Compound & Symmetry & System & Functional & Remark & Result & experimental value \\
\hline
monoclinic HfO2 & P21/c & Br on O's site, on the O site with 3 Hf neighbours at a mean 2.08 Å, net spin 0 μB at charge +5 and 1 μB at charge +4 & r2SCAN meta-GGA & it has rearranged away from the named sites; one charge is never the lowest (negative U); an unsure charge correction; one charge would lose its carrier to a band; the host itself traps this carrier about as well; this method missed its lab check & transition level above valence band (+5/+4) -0.61 eV; transition level below conduction band (+5/+4) 5.19 eV & - \\
hawleyite (cadmium sulfide) & - & fluorine incorporated on the sulfur sublattice & DD-RSH-CAM + a hydrogenic model with r2SCAN's band mass & not converged with the cell's size; this method missed its lab check & transition level above valence band (+1/0) 2.65 eV; transition level below conduction band (+1/0) 0.03 eV & CdS (P63mc): defect level below the conduction band 35.1 meV, or 0.0351 eV (for F, donor), defect level below the conduction band 35.1 meV (for F, donor, S site) \\
wurtzite gallium nitride & P6$_3$mc, No. 186 & complex of lithium incorporated on the gallium sublattice and a hydrogen interstitial, μ$_{tot}$(q = 0) = 1 μB, μ$_{tot}$(q = -1) = 0 μB & HISS & this method missed its lab check & transition level above valence band (0/-1) 0.95 eV; transition level below conduction band (0/-1) 3.11 eV & - \\
an extra Cu atom in amorphous MgSiO3 & - & mean over cells' lowest sites & HSE06 on r2SCAN geometries & not checked against measurements; a learned potential made the glass & transition level above valence band (+2/+1) 1.14 eV; transition level above valence band (+1/-1) 4.39 eV & - \\
ordered Hf$_{0.5}$Zr$_{0.5}$O$_2$ & Cmmm, No. 65 & arsenic incorporated on the zirconium sublattice & DD-RSH-CAM & this method missed its lab check & transition level above valence band (+1/-1) 3.57 eV; transition level below conduction band (+1/-1) 2.88 eV & - \\
As on Sn's site in free-standing monolayer 1T-SnS2 & - & - & rev-vdW-DF2 & such values missed their lab check & transition level above valence band (+2/+1) -0.88 eV; transition level below conduction band (+2/+1) 2.36 eV; transition level relative to the vacuum level (+2/+1) -7.83 eV; transition level above valence band (+1/0) 0.25 eV; transition level below conduction band (+1/0) 1.23 eV; transition level relative to the vacuum level (+1/0) -6.69 eV & - \\
indium gallium zinc oxide (ZnInGaO$_4$) & R3m, No. 160 & nitrogen incorporated on the oxygen sublattice, lattice site of multiplicity 3 and Wyckoff letter a, bonded to 3 Ga, bond lengths averaging 1.91 Å & HSE06 hybrid DFT & not converged with the cell's size; a charge may not be stable; the host's gap may be too narrow; not checked against measurements & transition level above valence band (+1/0) 0.07 eV; transition level below conduction band (+1/0) 2.96 eV & - \\
zinc-blende GeSi & F-43m & Cd on Si's site & DD-RSH-CAM & a charge may not be stable; a less sure level & transition level above valence band (+1/0) 0.11 eV; transition level below conduction band (+1/0) 0.89 eV; transition level above valence band (0/-1) 0.47 eV; transition level below conduction band (0/-1) 0.54 eV & - \\
adatom of Se on free-standing monolayer WSe2 (2H) under 2% biaxial compression & - & - & HSE06 hybrid DFT & such values missed their lab check & transition level above valence band (0/-1) 2.19 eV; transition level below conduction band (0/-1) -0.04 eV; transition level relative to the vacuum level (0/-1) -3.21 eV & - \\
beta-Ga2O3 & C2/m & Cl on O's site next to Li on Ga's site, in its lowest form at each charge & HSE06 hybrid DFT & not checked against measurements & transition level above valence band (0/-1) 1.33 eV; pressure coefficient of the transition level's height above the valence band (0/-1) -8 meV/GPa; pressure coefficient of the transition level's depth below the conduction band (0/-1) 54 meV/GPa & - \\
zinc-blende boron nitride & - & fluorine incorporated on the nitrogen sublattice & HSE06 hybrid DFT & the host's gap may be too narrow & transition level above valence band (+2/+1) 3.86 eV; transition level below conduction band (+2/+1) 1.93 eV; transition level above valence band (+1/0) 4.76 eV; transition level below conduction band (+1/0) 1.03 eV & - \\
ordered Ge$_{0.25}$Si$_{0.75}$ & P$\bar{4}$m2, No. 115 & palladium incorporated on the germanium sublattice, ordered phase of the alloy & G0W0 from r2SCAN + r2SCAN relaxation energies & less sure for a partly filled d or f shell; a charge may not be stable; not converged with the cell's size; not checked against measurements & transition level above valence band (0/-1) 0.89 eV & - \\
fluorite calcium fluoride & - & arsenic incorporated on the calcium sublattice & r2SCAN with HSE06 band edges & a charge may not be stable; the host's gap may be too narrow & transition level above valence band (-1/-2) 7.20 eV; transition level below conduction band (-1/-2) 2.24 eV & - \\
anatase titanium dioxide & I4$_1$/amd, No. 141 & boron interstitial & r2SCAN with HSE06 band edges + a hydrogenic model with r2SCAN's band mass & a lower state may be missing; the host's gap is unsure & transition level above valence band (+3/+2) 3.59 eV; transition level below conduction band (+3/+2) 0.04 eV; transition level above valence band (+2/+1) 3.62 eV; transition level below conduction band (+2/+1) 0.02 eV; transition level above valence band (+1/0) 3.63 eV; transition level below conduction band (+1/0) 0.00 eV & - \\
diamond cubic silicon & - & complex of a substitutional gold impurity and a fluorine interstitial, μ$_{tot}$(q = +2) = 0 μB, μ$_{tot}$(q = +1) = 1 μB & r2SCAN meta-GGA & it has rearranged away from the named sites; one charge would lose its carrier to a band; this method missed its lab check & transition level above valence band (+2/+1) -0.05 eV; transition level below conduction band (+2/+1) 0.82 eV & - \\
adsorbed Cl atom (Cl_ad) on free-standing monolayer 1T-ZrSe$_2$ & - & - & HSE06 hybrid DFT & such values missed their lab check & transition level above valence band (+1/-1) 0.32 eV; transition level below conduction band (+1/-1) 0.89 eV; transition level relative to the vacuum level (+1/-1) -5.86 eV & - \\
α-AlF3 & R-3c & Cl on F's site & DD-RSH-CAM & the carriers may be the host's own; a charge may not be stable; the host's gap may be too wide & transition level above valence band (+4/+2) 2.69 eV; transition level below conduction band (+4/+2) 12.83 eV; transition level above valence band (+2/+1) 4.02 eV; transition level below conduction band (+2/+1) 11.50 eV & - \\
β-silicon nitride & - & complex of aluminum incorporated on the silicon sublattice and a hydrogen interstitial, lowest-energy structure taken separately for each charge & HSE06 hybrid DFT & the pair may not be bound; not checked against measurements & transition level above valence band (0/-2) 4.02 eV; pressure coefficient of the transition level's height above the valence band (0/-2) 9 meV/GPa; pressure coefficient of the transition level's depth below the conduction band (0/-2) 5 meV/GPa & - \\
HfSiO4 & I41/amd & Y on Si's site & G0W0 from r2SCAN + r2SCAN relaxation energies & the carriers may be the host's own; a charge may not be stable; less sure for a partly filled d or f shell; the host's gap may be too narrow; the carriers probably lie mostly on the host's atoms; not converged with the cell's size; not checked against measurements & transition level above valence band (+3/+2) 0.74 eV & - \\
neighbouring upper- and lower-sublayer S vacancies in free-standing monolayer 1T-ZrS$_2$ & - & - & HSE06 hybrid DFT & a shallow level, mostly set by the cell's size; depends on the cell's size; the same atoms are lower as another defect; such values missed their lab check & transition level above valence band (+1/0) 1.81 eV; transition level below conduction band (+1/0) 0.24 eV; transition level relative to the vacuum level (+1/0) -5.30 eV & - \\
alpha-quartz silica & - & complex of carbon incorporated on the silicon sublattice and an oxygen vacancy defect, lowest-energy structure taken separately for each charge & DD-r2SCAN & not checked against measurements & transition level above valence band (-1/-2) 9.55 eV & - \\
substitutional Rh on the Mo site in freestanding 2H-MoTe$_2$ monolayer & - & - & rev-vdW-DF2 & such values missed their lab check & transition level above valence band (+2/+1) -0.33 eV; transition level below conduction band (+2/+1) 1.44 eV; transition level relative to the vacuum level (+2/+1) -5.41 eV; transition level above valence band (+1/0) 0.18 eV; transition level below conduction band (+1/0) 0.93 eV; transition level relative to the vacuum level (+1/0) -4.90 eV & - \\
P on the Se sublattice in 2D Janus MoSSe (2H, free-standing monolayer) & - & - & dielectric-dependent range-separated hybrid r2SCAN & such values missed their lab check & transition level above valence band (+1/0) -0.04 eV; transition level below conduction band (+1/0) 2.63 eV; transition level relative to the vacuum level (+1/0) -6.37 eV; transition level above valence band (0/-1) 0.92 eV; transition level below conduction band (0/-1) 1.67 eV; transition level relative to the vacuum level (0/-1) -5.41 eV & - \\
m-zirconia & - & tin incorporated on the zirconium sublattice, lowest-energy structure taken separately for each charge & HSEsol & not checked against measurements & transition level above valence band (0/-2) 4.56 eV; pressure coefficient of the transition level's height above the valence band (0/-2) 53 meV/GPa; pressure coefficient of the transition level's depth below the conduction band (0/-2) -46 meV/GPa & - \\